α-quartz SiO$_{2}$, F$_{\mathrm{O}}$–C$_{\mathrm{Si}}$ complex, ground-state configuration in each charge state / r2SCAN (remark: depends on the cell's size; its two charges lie on unlike sites or axes; not checked against measurements) / pressure coefficient of ε(0/-1) − E$_{V}$ -164 meV/GPa / pressure coefficient of the depth of the (0/-1) charge transition level below the conduction band edge 257 meV/GPa
non-crystalline InGaZnO$_{4}$, H on metal at an O vacancy holding two H (charge +2) / HSE06 on r²SCAN geometries (remark: such values missed their lab check, which had only other elements; a learned potential made the glass; some sites aren't minima in HSE06; some sites include a lasting rearrangement of the glass) / mean abs(C_Q) for ²H over 15 sites 0.055 MHz / ²H quadrupole coupling e²qQ/h (C_Q), smallest magnitude among 15 sites 0.026 MHz / ²H quadrupole coupling e²qQ/h (C_Q), largest magnitude among 15 sites 0.077 MHz / SD (1σ) of abs(C_Q) for ²H over 15 sites 0.012 MHz / size of the quadrupole coupling C_Q of ²H (mean over the 4 sites where it's bonded to 2 In) 0.048 MHz / size of the quadrupole coupling C_Q of ²H (mean over the 4 sites where it's bonded to 1 In and 1 Ga) 0.058 MHz